Calculated properties

When cubic BN (F-43m) with C at 1.56% of the B positions and a dopant density of 1.3 × 10²¹ /cm³ (periodic array of neutral dopants, at the undoped r2SCAN lattice, site symmetry 3m, no spin-orbit coupling) is calculated with TASK on r2SCAN geometries (remark: not checked against measurements; one dopant per cell can't show mixed charge states), the no. of free carriers per dopant (host conduction or valence band) is 0.00.